As₆Mg₄TaV (space group Cm, No. 8)
functional: WC
hole mass (harmonic mean over directions): 0.526 m_e